{"compound": "(0001)-oriented hexagonal La₂O₃ with a hydroxylated surface (OH coverage: 10.0 nm⁻²)", "system": "band of the bend of OH bonded to three La (the 3rd highest in wavenumber of 4 such; 3 modes per cell) at the reacting site after the step O-H* + O-HfCl3* → (O)2HfCl2* + HCl (earlier: HfCl4 binds at O-H and loses Cl as HCl), A_cell = 1.2 nm²", "method": "rev-vdW-DF2", "remark": "not checked against measurements; one of several forms of this termination; the product may have lower forms; less sure, as it couples to atoms that were held", "infrared intensity (per cell, field normal to the surface) [km/mol]": 1.0}
{"compound": "α-cristobalite SiO2(101) with 4.9 single silanols per nm²", "system": "reaction O-BMe2* + O3 → O-BMe(OOOMe)* (oxidant's insertion; following O-H* + BMe3 → O-BMe2* + CH4; the grafted B is bonded to one O of the surface), 1.63 nm² cell", "method": "transition-state theory on r2SCAN+rVV10", "remark": "not checked against measurements; a barrierless path may exist; a lower path may exist; one determinant describes ozone poorly; other bonds change too", "log10 of the rate constant of crossing the barrier in s⁻¹ (from the adsorbed state, 300 °C)": 9.5, "log10 of the rate constant of crossing the barrier in s⁻¹ (from the adsorbed state, 400 °C)": 9.7}